crystal & space group & case & theory & remark & result \\
\hline
m-HfO2 & - & Sn atom occupying a Hf lattice site neighboring the H interstitial, charge -1, C1 symmetry, local vibrational mode: the 2nd highest of 3 & r2SCAN & - & H→D isotope shift of the defect's harmonic vibrational frequency -381.0 1/cm; H/D wavenumber ratio in the harmonic approximation on deuteration of the defect 1.387 \\
wurtzite GaN with Zn on 18.8% of the cation sites and compensating vacancies on 6.25% of the N sites & - & stress-free, one quasi-random Ga39Zn9N45 cell, single domain & r2SCAN & the same calculation in r2SCAN+rVV10 missed its lab check & piezoelectric coefficient d33 3.6 pm/V; piezoelectric coefficient d31 -1.9 pm/V; piezoelectric coefficient d15 -3.6 pm/V; d33,f piezo coefficient of a clamped thin film (c-axis direction) 2.53 pm/V \\
SiMe3(NHSiMe3) adsorbed on bare TiN(100) & - & molecular adsorption, coverage 0.86 nm⁻² & r2SCAN+rVV10 & - & shortest H(adsorbate)-Ti(surface) bond length 2.36 Å; largest Δr(Si–N) upon adsorption 0.021 Å \\
SiC & P63mc, No. 186 & N substituting for Si at the (0001) stacking fault, (4,1) in Zhdanov notation,, 4H, Zhdanov sequence running toward the Si face, q = +1, with respect to the same defect at the bulk cubic site on the polar fault's low-energy side & PBEsol on rescaled r2SCAN geometries (VASP) & not checked against measurements; uncertain by about 0.005 eV from the potential step across the fault & E_site at d = 0.3 Å from the fault center (cation-face side, cubic layer) 0.126 eV; site energy at 2.2 Å from the fault center toward the anion face (cubic stacking) 0.059 eV; site energy at 4.7 Å from the fault center toward the anion face (cubic stacking) -0.020 eV \\
single adatom of Mo on a one-layer-thick MoSe2 sheet & - & adsorption only, no surface reaction & rev-vdW-DF2 & the same calculation in r2SCAN+rVV10 missed its lab check & binding energy relative to the free atom (positive = bound) 1.14 eV \\
atomic I adsorbed on Al/Sc-terminated Al3Sc(111) & - & - & rev-vdW-DF2 & this method missed its lab check & adsorbate binding energy (negative = attractive) -3.06 eV; formation energy referenced to gas-phase HI and H2 -1.93 eV \\
Si–Ge bond-breaking reaction of the SiGe model cluster SiH2(GeH3)-GeH3 with HF and AcOH in water & - & 3 additional explicit water molecules, 1 M preassociated etchant, associative pathway & PBE0-D3(BJ)/SMD//B3LYP-D4 & this method missed its lab check; the change with temperature is unreliable; ωB97M-V's barriers for Ge and SiGe are far above those from measured etch rates & log10 of the pseudo-first-order Eyring rate constant per bond in s⁻¹ at 80 °C and 1 mol/L preassociated etchant -3.2 \\
H-covered Si(001)-2×1 & - & band of the bend of GeH bonded to B, Ge and two Si (2 modes per cell) at the reacting site after the step BH3(g) + H* → BH2* + H2(g) (at a surface Ge atom next to Ge), 2.4 nm² cell & PBEsol & not checked against measurements; the product may have lower forms; rough, from few k-points & IR band intensity per simulation cell (sum over both field directions parallel to the surface) 260 km/mol \\